First-principles data

electron-impact ion-pair formation from gas-phase MoCl(CO) producing MoCl⁻ and CO⁺ / B2GP-PLYP-D3(BJ)//ωB97X-D3(BJ) (remark: not checked against measurements; a ground state's spin is unsure) / thermochemical onset at 0 K: 14.43 eV
appearance of F⁺ from gaseous WF4Cl under electron impact (co-products: WF3Cl + 2 e⁻) / r2SCAN-D4//ωB97X-D3(BJ) (remark: not checked against measurements; a ground state's spin is unsure) / thermochemical onset at 0 K: 22.56 eV
gas-phase dissociative ionization e⁻ + Si(allyl)Cl3 → SiCl3 + allyl⁺ + 2 e⁻ / CCSD(T)//ωB97X-D3(BJ) (remark: not checked against measurements) / thermochemical onset at 0 K: 11.45 eV
gas-phase dissociative electron attachment e⁻ + AlHMeCl → AlHCl⁻ + CH3 / B2GP-PLYP-D3(BJ)//ωB97X-D3(BJ) (remark: not checked against measurements) / thermochemical onset at 0 K: 1.98 eV
reaction NbOBr2(g) + e⁻ → NbOBr⁺(g) + Br(g) + 2e⁻ / PBE0-D3(BJ)//ωB97X-D3(BJ) (remark: not checked against measurements) / thermochemical onset at 0 K: 11.97 eV
Al⁺ formation with allyl radical loss by electron impact in the gas phase (e + Al(C3H5) → Al⁺ + C3H5 + 2e) / PBE0-D3(BJ)//ωB97X-D3(BJ) (remark: not checked against measurements) / thermochemical onset at 0 K: 8.71 eV
the gas-phase dissociative electron attachment e⁻ + AsMe → As + CH3⁻ / CCSD(T)//ωB97X-D3(BJ) (remark: not checked against measurements) / thermochemical onset at 0 K: 2.20 eV
the gas-phase dissociative ionization e⁻ + IrOF2 → IrOF⁺ + F + 2 e⁻ / B2GP-PLYP-D3(BJ)//ωB97X-D3(BJ) (remark: not checked against measurements; spin-contaminated) / thermochemical onset at 0 K: 13.89 eV